Calculated properties

When Pd_Al in Ta2AlC (space group P63/mmc) is calculated with r2SCAN, the magnetic moment on the Pd atom is 0 Bohr magnetons, the relaxation volume is 2.1 Å3, the shortest Pd-Ta interatomic distance is 2.86 Å and the shortest Pd-Al interatomic distance is 2.89 Å.